{"formula": "isolated HfO2(110) slab of 5 cation layers cleaved from the bulk polar orthorhombic Pmn21 phase", "case": "both surfaces with 2 × (2 F in place of one O) per 47 Å² cell each, indexed to a 3.4 Å × 5.1 Å × 3.8 Å cell", "xc": "r2SCAN+rVV10", "remark": "not checked against measurements", "film-center polar displacement along the bulk polar direction divided by the bulk polar displacement [%]": 95, "modulus of the in-plane polar displacement u_IP (cations relative to anions, slab centre) [Å]": 0.299, "magnitude of the cation off-centring relative to the anions, perpendicular to the surface, at the centre of the film [Å]": 0.000}
{"formula": "free-standing (101) slab of polar orthorhombic (Pca21) Hf0.5Zr0.5O2 with 8 cation layers", "case": "spontaneous polarization along c, Hf/Zr/Hf/Zr plane sequence, bare slab", "xc": "r2SCAN+rVV10", "remark": "not checked against measurements", "film-center polar displacement along the bulk polar direction divided by the bulk polar displacement [%]": 56, "modulus of the in-plane polar displacement u_IP (cations relative to anions, slab centre) [Å]": 0.170, "surface-normal component of the polar displacement at mid-thickness (cations vs. anions, toward the positive face) [Å]": 0.061}
{"formula": "free-standing (010) slab of polar orthorhombic (Pca21) ZrO2 with 12 cation layers", "case": "polar axis: c, adsorbates: none", "xc": "r2SCAN+rVV10", "remark": "not checked against measurements", "film-center polar displacement along the bulk polar direction divided by the bulk polar displacement [%]": 101, "modulus of the in-plane polar displacement u_IP (cations relative to anions, slab centre) [Å]": 0.292, "magnitude of the cation off-centring relative to the anions, perpendicular to the surface, at the centre of the film [Å]": 0.000}